DFT results

compound  case  theory  remark  intrinsic-atomic-orbital (IAO) charge of C (ground state) [e]
SiO<sub>2</sub> on the {0001} faces of 4H-SiC (structural model 4)  C atom (bonded to 1 H at 1.11 Å and 3 Si at 1.82 to 1.86 Å; bonded to the added H; 1.4 Å into the 4H-SiC from the interface at the Si face (0001) of 4H-SiC) at a regular C-C bond with added H (charge 0; spin moment 1 μB; 1.0 Å into the 4H-SiC from the interface at the Si face (0001) of 4H-SiC) in a stack  HSE06  one small model of the interface; the passivant doesn't stay bonded at the defect; the named bond stays whole, and another breaks  -1.05